According to r2SCAN+rVV10, polar o-HfO2 with 6.25% of the cations replaced by Ce ((001) film, in-plane biaxial strain +1%, a single quasi-random Hf30Ce2O64 configuration, best (lowest) unconstrained path found for reversing P in 32 f.u.) has a volume per cation at the transition state of 34.36 Å^3 and a calculated E_gap (at the transition state) of 2.40 eV.

According to r2SCAN+rVV10, Y-doped wurtzite ZnO with Y on 12.5% of cation sites and charge-compensating vacancies on 6.25% of cation sites (zero stress, single Zn39Y6O48 SQS, lowest-energy unconstrained switching path found, 48 f.u. reversed) has a volume per cation at the transition state of 24.28 Å^3, a c/a ratio at the saddle point of 1.599 and a calculated E_gap (at the transition state) of 1.24 eV.

According to r2SCAN+rVV10, polar orthorhombic (Pca21) ZrO2 with La on 3.12% of the cation sites and V on 3.12% of the cation sites (stress-free, one quasi-random Zr30LaVO64 cell, uniform polarization reversal through the tetragonal structure) has a volume per cation at the transition state of 34.39 Å^3 and a calculated E_gap (at the transition state) of 2.49 eV.

According to r2SCAN+rVV10, strontium and molybdenum co-doped HfO2, antipolar orthorhombic phase (Pbca), at 3.12% and 3.12% of cation sites, respectively (stress-free, Hf30SrMoO64 SQS supercell, one configuration) has a V per cation of 33.10 Å^3.

At the r2SCAN+rVV10 level, polar orthorhombic (Pca21) HfO2 with Nd on 6.25% of the cation sites and compensating vacancies on 1.56% of the O sites ((001) film at -2% biaxial strain, one quasi-random Hf30Nd2O63 cell, uniform polarization reversal through the tetragonal structure) (remark: the tetragonal structure is distorted; 4f levels left out) shows a volume per cation at the transition state of 32.88 Å^3 and a calculated E_gap (at the transition state) of 4.64 eV.

At the r2SCAN+rVV10 level, scandium and molybdenum co-doped HfO2, antipolar orthorhombic phase (Pbca), at 6.25% and 3.12% of cation sites, respectively (stress-free, Hf29Sc2MoO64 SQS supercell, one configuration) shows a V per cation of 32.73 Å^3.

According to r2SCAN+rVV10, polar o-Hf0.25Zr0.75O2 with 3.12% of the cations replaced by Si (no applied stress, one quasirandom Zr24Hf7SiO64 supercell, single-domain homogeneous reversal, Pbcm-mediated, O crossing from one side of the cation planes to the other) has a volume per cation at the transition state of 32.89 Å^3 and a calculated E_gap (at the transition state) of 4.34 eV.

According to r2SCAN+rVV10, Pca2₁ HfO2 with 6.25% Sc on cation sites, compensated by vacancies on 1.56% of O sites ((001)-oriented film at +1% epitaxial strain, biaxial, one Hf30Sc2O63 special quasirandom structure, uniform switching in which polar layers become spacers and vice versa) has a volume per cation at the transition state of 33.90 Å^3 and a calculated E_gap (at the transition state) of 4.00 eV.

According to r2SCAN+rVV10, antipolar orthorhombic (Pbca) ZrO2 doped with 6.25 cat.% Tm, charge-compensated by oxygen vacancies on 1.56% of the O sites (stress-free, Zr30Tm2O63 SQS supercell, one configuration) has a V per cation of 33.96 Å^3.

According to r2SCAN+rVV10, Pca2₁ HfO2 with 3.12% Be on cation sites, compensated by vacancies on 1.56% of O sites ((001)-oriented film at 0% epitaxial strain, biaxial, one Hf31BeO63 special quasirandom structure, uniform switching in which polar layers become spacers and vice versa) has a volume per cation at the transition state of 33.40 Å^3 and a calculated E_gap (at the transition state) of 4.36 eV.

At the r2SCAN+rVV10 level, Al-doped ferroelectric orthorhombic ZrO2 (Pca2_1) with 12.5% of the cations substituted, the dopants clustered on neighboring sites and charge-compensating vacancies on 3.12% of the O sites (homogeneous switching, Pca2_1 → Pbcm → Pca2_1 with O crossing the cation planes, stress-free Zr28Al4O62 cell) shows a volume per cation at the transition state of 32.21 Å^3 and a calculated E_gap (at the transition state) of 3.90 eV.

According to r2SCAN+rVV10, wurtzite GaN with Be on 25% of the cation sites and Ge on 25% of the cation sites (stress-free, one quasi-random Ga24Be12Ge12N48 cell, uniform polarization reversal through the layered hexagonal structure) has a volume per cation at the transition state of 20.77 Å^3, a c/a ratio at the saddle point of 1.522 and a calculated E_gap (at the transition state) of 1.06 eV.